Task: estimate the DFT (r2SCAN) result for interstitial H in amorphous InGaZnO4 (charge -1, as a hydroxyl whose O is bonded to Ga at 1.92 Å, In at 2.22 Å, with the next O 2.06 Å from H) (remark: a learned potential made the glass; this method's wavenumbers just missed their lab check).
Answer: ω(O-H), harmonic stretch 3573 cm^-1, interatomic distance of the O–H bond 0.975 Å and net Bader charge of H 0.61 e